Calculated properties

At the MACE-MPA-0 (machine-learned potential) level, NaKNiF4 (I4mm) (ε_biax = -2.4% in the (001) plane) shows an energy relative to the unstrained cell of 5.136 meV/atom and a mean in-plane stress, positive in tension of -2.456 GPa.
According to PBEsol, Na2ZnBr4 (Pnma) (ε_biax = +0.8% in the (001) plane) has a hole mass (harmonic mean over directions) of 1.085 m_e, an energy relative to the unstrained cell of 0.080 meV/atom and a mean in-plane stress, positive in tension of 0.167 GPa.
At the PBE level, InAl2Sb3 (P1) (+3% uniaxial strain parallel to [001]) (remark: doubtful: it relaxed to a cell whose proportions differ from the given one's by over 8%) shows a hole mass (harmonic mean over directions) of 0.070 m_e, an energy relative to the unstrained cell of 6.011 meV/atom and a uniaxial stress, positive in tension of 1.988 GPa.
According to MACE-MPA-0 (machine-learned potential), TiWAl4 (Amm2) has a shear modulus (Hill average) of 59.70 GPa, a Young's modulus (Hill average) of 157.7 GPa, a Poisson's ratio (Hill average) of 0.321, a longitudinal speed of sound in a polycrystal of 6.061 km/s, a transverse speed of sound in a polycrystal of 3.114 km/s and an elastic Debye temperature of 418.5 K.
At the PET-OMat-S (machine-learned potential) level, MgCu4O5 (I-4m2) (remark: without LO-TO splitting) shows a highest zone-center phonon frequency of 528 cm⁻¹.
According to PBEsol, BaPbZr2O6 (Pmm2) ((100) in-plane biaxial strain of +3%, no out-of-plane cell relaxation) has a mean distance to the nearest neighbour of 2.183 Å, a shortest distance from O to its first shell of neighbours of 1.988 Å and a longest distance from O to its first shell of neighbours of 2.339 Å.
According to r2SCAN, BaHfSi3O9 (P-6c2) (ε_biax = -0.8% in the (0001) plane) has a strain normal to the (0001) plane of 0.666 %.
According to MACE-MPA-0+D3(BJ) (machine-learned potential), Sc3GaAlN5 (I4mm) (ε_biax = +0.75% in the (001) plane) has an energy relative to the unstrained cell of 1.354 meV/atom and a mean in-plane stress, positive in tension of 2.737 GPa.
According to LDA, Fe5NiO8 (R-3m) (-0.5% biaxial strain in the (0001) plane) (remark: not the ground state; doubtful: the cells may be in different spin or electronic states, so their differences needn't come from the stated change) has a density of states within about 0.4 eV of the Fermi level of 1.024 states/eV per atom, a spin polarisation near the Fermi level of -16.10 % and a largest spin moment on one atom of 3.609 μB.
According to PBEsol, Ga5InN6 (P3m1) has a volume of 12.0 Å³ per atom.
At the PBEsol level, WMoN2 (Imm2) (-0.5% uniaxial strain parallel to [010]) shows a longest distance from N to its first shell of neighbours of 2.175 Å and a mean transverse strain of 0.142 %.
At the PET-OMat-S (machine-learned potential) level, Ge3Si3N8 (P-6) (+1% uniaxial strain parallel to [0001]) shows an energy relative to the unstrained cell of 1.457 meV/atom and a uniaxial stress, positive in tension of 4.016 GPa.
According to LDA, TaMoS2Te2 (P-6m2) has a formation energy of -0.62 eV per atom.
According to revPBE, Hf2Zr3N5 (R-3m) has a density of states within about 0.2 eV of the Fermi level of 0.341 states/eV per atom.
At the PBE+U level, CuMnTi2F11 (C2/m) shows a largest spin moment on one atom of 4.670 μB.
According to PBEsol, Zr3VCN3 (Amm2) has a net magnetic moment of 0.06 μB per atom.
According to PET-OMAD-S (machine-learned potential), In6P5Sb (Cm) (-1% uniaxial strain parallel to [100]) has a volume of 26.7 Å³ per atom.
At the PET-OMat-S (machine-learned potential) level, NbSi3C2Ge2 (Amm2) (remark: doubtful: it relaxed to a cell whose proportions differ from the given one's by over 8%) shows a lowest optical phonon at the zone centre (negative if imaginary) of -162.2 cm⁻¹.
According to EAM (force field), CoNiAl2 (P4/mmm) (under an applied pressure of 6 GPa) (remark: without LO-TO splitting) has a highest zone-center phonon frequency of 386 cm⁻¹.
At the rVV10 level, Pt3Li (Pm-3m) shows a density of states within about 0.2 eV of the Fermi level of 0.614 states/eV per atom.
According to RPBE, PbSi2N4 (I-42d) has a formation energy of -0.08 eV per atom.
At the PET-MAD-S 1.6 (machine-learned potential) level, HfSi5N8 (I-4) (-1.6% uniaxial strain parallel to [001]) shows a volume of 10.4 Å³ per atom.
At the PBE+D3 level, wurtzite GaSb shows a volume of 29.9 Å³ per atom.
At the LDA level, CsCl-type CuZr (+1% uniaxial strain parallel to [110]) shows a volume of 16.1 Å³ per atom.
According to PET-OMat-S (machine-learned potential), HfZr6RuN8 (P2/m) has a shear modulus (Hill average) of 128.1 GPa, a Young's modulus (Hill average) of 326.2 GPa, a Poisson's ratio (Hill average) of 0.274, a longitudinal speed of sound in a polycrystal of 7.047 km/s, a transverse speed of sound in a polycrystal of 3.935 km/s and an elastic Debye temperature of 573.2 K.
At the PW91 level, LaScBr4Cl2 (Pm) shows a mean electron effective mass of 1.89 electron masses.
According to PET-OMAD-S (machine-learned potential), W3Mo5 (C2) (-2.4% biaxial strain in the (001) plane) has an energy relative to the unstrained cell of 23.25 meV/atom and a mean in-plane stress, positive in tension of -10.17 GPa.
According to PBE+D3(BJ), TiSnSe4 (P3m1) (ε_biax = +1% in the (0001) plane) has a strain normal to the (0001) plane of -1.468 %.
At the SevenNet-l3i5 (machine-learned potential) level, TiCoSi4 (Amm2) shows a lowest optical phonon at the zone centre (negative if imaginary) of 100.8 cm⁻¹.
At the PBEsol+D3(BJ) level, a sheet of MoSTe (remark: doubtful) shows an electron affinity of 4.78 eV.
At the optB86b-vdW level, Li2Sn (Fm-3m) shows a density of states within about 0.2 eV of the Fermi level of 0.669 states/eV per atom and a mean Fermi velocity of 6.340 10⁵ m/s.
According to RPBE, HfTa3C4 (Pm-3m) (under an applied pressure of 7.5 GPa) has a density of states within about 0.2 eV of the Fermi level of 0.282 states/eV per atom.